Formula	Symmetry	Case	Method	Remark	Result
reaction (CF3)2C=CH2(g) → CF3C(CF2)CH2(g) + F(g)	-	parent molecule: hexafluoroisobutene	PBE0-D3(BJ)//ωB97X-D3(BJ)	not checked against measurements	bond dissociation energy at 0 K 4.62 eV
amorphous indium gallium zinc oxide with an atomic ratio of In:Ga:Zn = 10:1:1	-	O atom (neighbours In at 2.07 Å (which has 5 O), In at 2.15 Å (6 O), In at 2.19 Å (6 O)), defect-free, melt-quenched sample 2, broadened by 1 eV, energy scale aligned to the experimental peak of ZnO	LAK with a full core hole on r²SCAN geometries	not checked against measurements; a learned potential made the glass	peak cross-section of the O K-edge absorption (1st of 3 peaks) 0.86 Mb; peak cross-section of the O K-edge absorption (2nd of 3 peaks) 0.73 Mb; peak cross-section of the O K-edge absorption (3rd of 3 peaks) 0.63 Mb
the gas-phase protolysis SiCl(CH3)3 + CH3OH → Si(CH3)3(OCH3) + HCl	-	-	ωB97X-D3(BJ)	-	Si-Cl distance (reacting bond in the first reactant) 2.08 Å; Si-Cl Mayer bond order (reacting bond in the first reactant) 1.09; Hirshfeld charge on the Si in the first reactant 0.39 e; H-O distance (reacting bond in the second reactant) 0.96 Å; H-O Mayer bond order (reacting bond in the second reactant) 0.98
gas-phase dissociative ionization e⁻ + IrCp(CO)(CNMe) → IrCp(CO)⁺ + CNMe + 2 e⁻	-	CNMe: methyl isocyanide	PBE0-D3(BJ)//ωB97X-D3(BJ)	not checked against measurements	thermochemical threshold energy at 0 K 10.05 eV
gas-phase CH3CH2I oxidative addition at the iridium center of [Ir(acac)(CO)2] affording [Ir(C2H5)(acac)I(CO)2]	-	acac: acetylacetonate	ωB97X-D3(BJ)	the path may end in a higher isomer of the product	Hirshfeld charge on the Ir in the product 0.27 e
wurtzite AlN co-doped with Li (8.33% of cation sites) and Si (16.7% of cation sites)	-	unstressed single-domain crystal, disorder represented by a single Al36Si8Li4N48 quasirandom cell	DFT (LDA)	the same calculation in r2SCAN+rVV10 missed its lab check	piezoelectric constant d33 5.7 pm/V; piezoelectric constant d31 -2.3 pm/V; piezoelectric constant d15 -3.1 pm/V; piezoelectric constant d33,f of a clamped film (along c) 4.32 pm/V
amorphous InGaZnO4 generated with a cooling rate of 3 K/ps	-	O atom (bonded to 1 In, 1 Ga and 2 Zn; to 2 In and 1 Zn without the defect; 2.60 Å from the defect) at interstitial H (charge -1; as a hydroxyl; nearest metals Ga at 2.4 Å, Ga at 2.5 Å, Zn at 2.5 Å, Ga at 2.6 Å and In at 2.7 Å)	DFT-r2SCAN	such values missed their lab check; a learned potential made the glass; metals trap two of the electrons, and in HSE06 such forms are almost never as stable as charge +1; includes a lasting rearrangement of the glass; the sign means little, as η is near 1	quadrupole coupling C_Q of ¹⁷O -2.87 MHz; field-gradient asymmetry η 0.92
germanium	Fd-3m	B on Ge's site at the extrinsic stacking fault on (111), 0 charge state, dopant plus its carrier as at high doping levels, with respect to its bulk site	r²SCAN (VASP)	not checked against measurements	site energy (1.2 Å from the fault's middle, in cubic stacking) 0.003 eV; site energy (2.0 Å from the fault's middle, in hexagonal stacking) 0.050 eV; site energy (4.5 Å from the fault's middle, in hexagonal stacking) 0.056 eV; site energy (5.3 Å from the fault's middle, in cubic stacking) 0.008 eV; site energy (8.6 Å from the fault's middle, in cubic stacking) -0.003 eV
a regular Si-O bond near the interface of SiO2 on Si0.5Ge0.5(001) strained to Si	-	0.6 Å into the Si0.5Ge0.5 from interface 1, total charge 0, reaction: Si-O + H2 → Si-H + H-O	DFT-r2SCAN	one path at one site in one model; the reactants have a lower arrangement; not checked against measurements	forward barrier 2.33 eV; reaction energy (final less initial state) 1.66 eV
gaseous HCNH	-	name: iminomethyl radical	binary-encounter-Bethe (BEB) theory on Hartree-Fock orbitals with an ωB97M-V threshold	not checked against measurements	total electron-impact ionization cross section at 70 eV 4.24 Å²; total electron-impact ionization cross section at 100 eV 4.19 Å²; total electron-impact ionization cross section at 200 eV 3.40 Å²; total electron-impact ionization cross section at 500 eV 2.02 Å²; total electron-impact ionization cross section at 1000 eV 1.23 Å²
a free-standing (110) film of 6 cation layers cut from tetragonal (P42/nmc) HfO2	-	indexed on a 3.6 × 3.6 × 5.2 Å cell, with 2 HF taken up on each face per 26 Å² cell	one-shot HSE06 on r²SCAN+rVV10 orbitals and geometries	not checked against measurements	energy of the crystal that it was cut from relative to the bulk monoclinic (P21/c) phase 155.5 meV per cation
LaNi2Si	R-3m	r2SCAN structure	PBEsol + Boltzmann transport with a constant mean free path	not checked against measurements	transverse orbital magnetoresistance Δρ/ρ (averaged over three axes, with field times mean free path at 100 T nm) 1.3 %; transverse orbital magnetoresistance Δρ/ρ (averaged over three axes, with field times mean free path at 1000 T nm) 27 %; longitudinal orbital magnetoresistance Δρ/ρ (averaged over three axes, with field times mean free path at 100 T nm) 0.61 %; longitudinal orbital magnetoresistance Δρ/ρ (averaged over three axes, with field times mean free path at 1000 T nm) 13 %